Calculated properties

Crystal	Space group	System	Functional	Result
Pt4CoFe	P2_1/m, no. 11	-	PET-OMat-S (machine-learned potential)	bulk modulus 116 GPa
NbVO5	P4/nmm, no. 129	under uniaxial strain of +0.75% in the [100] direction	r²SCAN+D3(BJ)	hole mass (harmonic mean over directions) 2.248 m_e; energy relative to the unstrained cell 0.313 meV/atom; uniaxial stress, positive in tension 1.002 GPa
CoLaSi	P4/nmm, no. 129	-	TM	magnetic moment 0.1 μB per atom
Al5Cu4Ir	P4/mmm, no. 123	-	HSEsol	computed band gap 0.0 eV
ordered Hf0.75Ti0.25S2	-	sheet	DFT-r2SCAN	electron affinity 5.6 eV
Co3Fe2	P3m1, no. 156	under uniaxial strain of -2% in the [0001] direction	TASK	computed band gap 0.0 eV
NpS2	P4/nmm	-	DFT-PBEsol	density of states within about 0.2 eV of the Fermi level 1.875 states/eV per atom; spin polarisation near the Fermi level 84.75 %; largest spin moment on one atom 3.255 μB
ordered MgSe0.125Te0.875	Pmm2, no. 25	under uniaxial strain of +1.5% in the [010] direction	DFT (LDA)	hole mass (harmonic mean over directions) 0.383 m_e